Computed values

Calculations on a surface Ir atom (bonded to 9 Ir, and to N of the adsorbate; 1.0 Å below the adsorbate-free surface's top heavy atom; one of 2 alike) beside intact adsorbed Sn(NMe2)4 on Ir(111), with a quarter layer of O in fcc hollows (2×2) (coverage 0.98 per nm²) with r²SCAN+rVV10 (remark: partly dissociated, with a bond stretched by over 18%) yield an Ir-Ir bond length (min) of 2.69 Å, a length of the longest iridium–iridium bond of 2.84 Å and a substrate–adsorbate bond distance d(Ir–N) of 2.15 Å.

With HSE06, we obtain for the N-O pair ($\mathrm{N_{Si}}$–$\mathrm{O_{i}}$) in diamond cubic elemental silicon (Fd$\bar{3}$m) (in its lowest form at each charge) a ΔE^f (q = 0, hydrostatic, ΔV/V$_0$ = -1.5%) of -69 meV, a ΔE^f (q = 0, hydrostatic, ΔV/V$_0$ = +1.5%) of 61 meV, a strain-induced change in formation energy of the defect in charge state 0, most favourable orientation, (001) biaxial strain of -2% of -172 meV, a strain-induced change in formation energy of the defect in charge state 0, most favourable orientation, (001) biaxial strain of +2% of 62 meV, a formation energy at -1% strain under [110] uniaxial stress relative to the unstrained crystal, charge state 0, energetically most favourable orientation of -139 meV and a formation energy at +1% strain under [110] uniaxial stress relative to the unstrained crystal, charge state 0, energetically most favourable orientation of -98 meV.

Calculations on the reaction SiHCl(g) + H* → SiH2Cl* (insertion in a surface bond) at a surface Si atom on H-saturated 4H-SiC(11$\bar{2}$0) (1.07 nm² cell) with transition-state theory on ωB97M-V//r²SCAN+rVV10 with a CCSD(T) cluster correction (remark: not checked against measurements) yield a log10 of the number of barrier crossings per second per free site from the gas at 1 Torr, 1100 °C of 2.1, a log10 of the number of barrier crossings per second per free site from the gas at 1 Torr, 1350 °C of 2.1, a log10 of the number of barrier crossings per second per free site from the gas at 1 Torr, 1600 °C of 2.1, a log k (base 10, s⁻¹) referenced to the adsorbed state, T = 1100 °C of 10.8, a log k (base 10, s⁻¹) referenced to the adsorbed state, T = 1350 °C of 11.1 and a log k (base 10, s⁻¹) referenced to the adsorbed state, T = 1600 °C of 11.2.

With rev-vdW-DF2, we obtain for C$_2$H$_2$* → CHC* + H* on Ru(10$\bar{1}$1) (remark: this method missed its lab check) an activation energy from the adsorbed reactant of 0.56 eV and a TS energy vs. gas-phase reactant of -2.84 eV.

Calculations on an O atom (bonded to 1 In, 1 Ga and 1 Zn; 3.40 Å from the defect) at an O vacancy holding one H (charge +1; as H on metal; the missing O was bonded to 1 In, 2 Ga and 1 Zn; nearest metals Zn at 2.0 Å, Ga at 2.2 Å, In at 2.3 Å, Zn at 3.3 Å and Ga at 3.4 Å) in non-crystalline InGaZnO$_4$ with LAK on r²SCAN geometries (remark: such values missed their lab check; a learned potential made the glass; includes a lasting rearrangement of the glass; the sign means little, as η is near 1) yield a nuclear quadrupole coupling constant C_Q of ¹⁷O of 3.77 MHz.

With r²SCAN+rVV10, we obtain for a 4-atom silver cluster supported on the bare (10$\bar{1}$0) surface of wurtzite ZnO (lowest form found, unreacted with the surface) (remark: this method missed its lab check) an average adatom–adatom binding energy per atom of the cluster, isolated-adatom reference (positive = attractive) of 0.87 eV, a ΔE for detaching one adatom to infinite separation on the surface of 1.29 eV, a formation energy per atom with respect to bulk metal of 0.94 eV, a cohesive energy per atom of the adsorbed cluster, including its bonding to the surface, vs. free atoms (positive = bound) of 2.23 eV and a binding energy relative to separate adsorbed clusters of 2 and 2 atoms (positive if bound) of 0.38 eV.

Calculations on the reaction Si-O + HF → Si-F + H-O of one molecule with one Si-O bond in amorphous SiO2 of ordinary density, built by bond switching (at one 1.63 Å bond picked as typical, with the attacked Si bonded to 4 O, and the leaving O to 2 Si at an angle of 130° to the bond) with PBE0-D3(BJ) on r²SCAN+rVV10 geometries (remark: the same calculation in r2SCAN+rVV10 missed its lab check on reaction energies; the glass is a bond-switching model) yield a Δ$_r$E relative to the infinitely separated molecule and glass, negative if exoergic of 0.01 eV.

Calculations on a free-standing (010) film of 6 cation layers cut from polar orthorhombic (Pca21) Hf0.5Zr0.5O2 (polar axis c, Hf and Zr in alternate planes, bare) with r²SCAN on r²SCAN+rVV10 geometries (remark: not checked against measurements) yield a surface energy γ (mean of both faces) of 1.96 J/m^2, an energy with respect to the bulk monoclinic (P21/c) phase of 596.6 meV per cation, an energy of the parent bulk crystal relative to the bulk monoclinic (P21/c) phase of 54.6 meV per cation and a size of the vacuum-level shift from one face to the other of 0.00 eV.